PBE0-D3(BJ)//ωB97X-D3(BJ) predicts that e + TiClBr$_{3}$ → Br + TiClBr$_{2}$+ + 2e (dissociative ionization, gas phase) (remark: not checked against measurements) has a thermochemical onset at 0 K of 11.93 eV.
r2SCAN-D4//ωB97X-D3(BJ) predicts that the gas-phase ion-pair formation e⁻ + BMeBr2 → BMeBr⁺ + Br⁻ + e⁻ (remark: not checked against measurements) has a thermochemical onset at 0 K of 7.69 eV.